DFT results

Ga₄N₂PAs (R3m) by DFT-HSE06 => formation energy per atom -0.2 eV per atom